DFT results

CaCoAgGe (#129) by r²SCAN → interband ε2 (0.5 eV) 29, interband ε2 (0.75 eV) 33, interband ε2 (1 eV) 34, interband ε2 (1.25 eV) 21, interband ε2 (1.5 eV) 14, interband ε2 (2 eV) 11
Sr2NiPt3Ga4 (#115) by r²SCAN → interband ε2 (3 eV) 6.1, interband ε2 (5 eV) 4.7
MnGa (#12) by r²SCAN → largest spin moment within a sphere 3.48 μB
Ba6MgIn2 (C2/m) by r²SCAN → nearest neighbours (Mg–In) 2.94 Å, nearest neighbours (Ba–In) 3.51 Å
Ba7Se5S (#63) by r2SCAN+rVV10 → net moment 0.08 μB per atom
RaSiO2(OH)2 (#14) by r²SCAN → energy above hull 8 meV/atom, cohesive energy 5.14 eV/atom, density 5.11 g/cm³, formation energy with spin-orbit coupling -2.366 eV/atom
CaPd8Pt4 (#139) by r²SCAN → interband ε2 (3 eV) 12, interband ε2 (5 eV) 5.3
BaYNiO4 (I4mm) by r2SCAN+U → reflectance (450 nm) 11 %, reflectance (550 nm) 13 %, reflectance (633 nm) 10 %, reflectance (650 nm) 11 %
K4Co3F12 (#12) by r2SCAN+U → effective density of valence states at 300 K 1.3e+21 per cm³, distance to the next valence band of its spin 0.00 eV, distance to the valence top of the other spin 0.87 eV
Ca3NbO6 (#148) by r²SCAN → resistivity times mean free path along worst axis 56.8 ×10⁻¹⁶ Ω m², spin polarisation of current -100 %
Ni5PtZn6 (#65) by r²SCAN → states at the Fermi level per eV per atom of its element (Ni 3d) 0.31, states at the Fermi level per eV per atom of its element (Pt 5d) 0.14, states at the Fermi level per eV per atom of its element (Zn 3d) 0.009
Mg2NbN3 (#15) by r2SCAN shifted to the HSE06 gap → calculated onset above band gap 0.72 eV, onset of direct absorption at 10 per μm 3.22 eV, direct absorption at 589 nm 0.00 per μm, efficiency of an ideal solar cell 0.5 μm thick by direct absorption 3.1 %
Mg4RhBi (C2/c) by r²SCAN → density 4.62 g/cm³
Fe4Ir (#87) by r²SCAN → plasma frequency 4.74 eV, rms Fermi velocity 4.98 ×10⁵ m/s, resistivity times mean free path 12.6 ×10⁻¹⁶ Ω m², lowest plasma frequency 4.70 eV, highest plasma frequency 4.80 eV, resistivity times mean free path along best axis 11.3 ×10⁻¹⁶ Ω m²
La2CoSn2 (#12) by r²SCAN → field gradient Vzz (Co) 3.37 ×10²¹ V/m², field gradient's asymmetry (Co) 0.44, quadrupole coupling size (Co) 34.2 MHz, highest NQR line (Co) 7.19 MHz
ScZrTiAl (#129) by r²SCAN → resistivity times mean free path along worst axis 28.2 ×10⁻¹⁶ Ω m²